Simulation summary

Crystal & Symmetry & Case & Functional & Remark & Result \\
\hline
wurtzite-structure AlN containing 25 at.% calcium and 25 at.% titanium relative to total cations & - & stress-free, Al24Ca12Ti12N48 SQS supercell, one configuration & r2SCAN+rVV10 & this method missed its lab check & squared thickness-mode coupling factor k_t² 12.3 % \\
Pd3In & Pm-3m, cubic & - & r2SCAN meta-GGA & not checked against measurements & Sharvin conductance per unit area through the (001) plane 0.740 ×10¹⁵ S/m²; Sharvin conductance per unit area through the (110) plane 0.763 ×10¹⁵ S/m²; Sharvin conductance per unit area through the (111) plane 0.763 ×10¹⁵ S/m²; orientation-averaged ballistic conductance per unit area 0.754 ×10¹⁵ S/m² \\
vacuum-separated HfO2 (100) slab containing 4 cation planes and constructed from the non-centrosymmetric orthorhombic structure (space group Pca2_1) & - & bulk P along [001], 2 surface oxygen per face per 25 Å² cell replaced, each by 2 fluorine atoms & r2SCAN+rVV10 & not checked against measurements & surface energy (mean of both faces, relative to the crystal and free HF and H2O at 0 K) -1.08 J/m2; E_form referenced to monoclinic P21/c bulk and free molecular HF and H2O at 0 K -381.1 meV per cation; ΔE_bulk of the parent phase relative to the m-phase (P21/c) 44.8 meV per cation; total-energy change per oxygen atom of the bare film replaced by 2 F, with uptake of HF and release of H2O (exothermic if negative) -2.382 eV; magnitude of the vacuum-level step across the film 0.00 eV; ionisation potential shift relative to the clean slab (measured from the bulk valence band maximum, averaged over the two faces) 1.54 eV \\
O vacancy with 2 added H atoms near the amorphous HfO2/amorphous InGaZn4O7 interface & - & 6.7 Å deep in a-InGaZn4O7, measured from interface 1 & r2SCAN meta-GGA & one site in one model; a lower structure may be missing; the passivant doesn't stay bonded at the defect; includes a wider rearrangement of the stack; not checked against measurements & energy released on binding 2 free H atoms, for EF = E_VBM of amorphous InGaZn4O7 7.63 eV; Eb relative to 2 free H atoms (positive if bound), EF at midgap of a-InGaZn4O7 6.31 eV; Eb relative to 2 free H atoms (positive if bound), EF at the CBM of a-InGaZn4O7 4.99 eV \\
alpha-alumina & - & Ag interstitial (Ag_i) & HSE06 hybrid DFT & a lower state may be missing; the guest may have taken a host atom's site; less sure for a partly filled d or f shell; the host's gap may be too narrow; this method missed its lab check & (+2/+3) triple donor level above the valence band 1.49 eV; (+2/+3) triple donor level below the conduction band 6.62 eV; (+1/+2) double donor level above the valence band 2.45 eV; (+1/+2) double donor level below the conduction band 5.66 eV; (-1/+1) transition level above the valence band 6.72 eV; (-1/+1) transition level below the conduction band 1.39 eV \\
gas-phase ion-pair formation e⁻ + SiH(OMe)3 → Si(OMe)3⁺ + H⁻ + e⁻ & - & - & PBE0-D3(BJ)//ωB97X-D3(BJ) & not checked against measurements & thermodynamic threshold energy at 0 K 9.50 eV \\
ruthenium aluminide & Pm-3m, cubic & unsupported (110) film with a thickness of 1.9 nm, made, slab of 9 atomic layers, ordered N adlayer (7.9 atoms/nm²) on the top surface & RPBE on rescaled r2SCAN geometries & this method missed its lab check on elements' work functions & WF (avg. of top and bottom faces) 5.07 eV \\
amorphous mixed oxide of indium, gallium and zinc in the atomic proportions 1:1:4 & - & Zn atom (neighbours O at 1.88, 1.98, 2.00 and 2.01 Å; nearest metal Ga at 2.92 Å; 2.54 Å from the defect) at an O vacancy holding two H (charge +1; as two H on metals; the missing O was bonded to 1 In and 3 Zn; nearest metals Zn at 1.8 Å, Zn at 1.9 Å, Zn at 2.1 Å, In at 2.6 Å and Ga at 3.2 Å) & r2SCAN meta-GGA & a learned potential made the glass; this form is never the stable one in HSE06 & s-projected atomic spin population (PAW sphere) -0.001 electrons; α minus β p-electron population in the atom's PAW sphere -0.002 electrons; d contribution to the atomic spin moment inside the PAW sphere 0.001 electrons \\